HSE06+D3(BJ) gives monoclinic C26H12Br4GaS14 (space group P2_1/m) ((001)-plane biaxial strain: -0.8%) a mean density of states in a window of roughly ±0.4 eV centred on E_F of 0.043 states/eV per atom.

PBEsol gives orthorhombic MoVSi (space group Pnma) a mean density of states in a window of roughly ±0.4 eV centred on E_F of 0.652 states/eV per atom, a Voigt–Reuss–Hill shear modulus of 104.0 GPa, a Hill Young's modulus E_H of 271.4 GPa, a polycrystalline Poisson's ratio ν (Hill average) of 0.304, a longitudinal sound speed in the polycrystalline material of 7.182 km s⁻¹ and a transverse sound velocity v_t of the polycrystalline aggregate of 3.810 km s⁻¹.